Calculations on rhombohedral BiTeF (R3m) with r²SCAN+rVV10 yield an average volume per atom of 26.9 A^3/atom.
With r²SCAN+U, we obtain for NaCrF4 (Fdd2) a highest magnetic moment on any atom of 2.33 μ_B, a saturation magnetization of 0.00 T and an energy of the lowest non-ferromagnetic order relative to the ferromagnetic state of -2 meV per magnetic atom.
With PBE, we obtain for orthorhombic Sc₂CaSrO₅ (Cmcm) a total magnetic moment per atom of 0.00 μB per atom.
Calculations on VTe2 (R3m) (double counting: fixed, kelvin: 600) with PBEsol+DMFT at 600 K with a fixed double counting, paramagnetic yield an E_g (DMFT, paramagnetic) of 0.0 eV, a DMFT mass enhancement of 1.9, a DMFT Sommerfeld coefficient per mole of formula units of 21.2 mJ/(mol K²), a largest screened local moment along one axis from paramagnetic DMFT of 0.8 μ_B and a maximum instantaneous local moment along a single axis (DMFT) of 2.02 μ_B.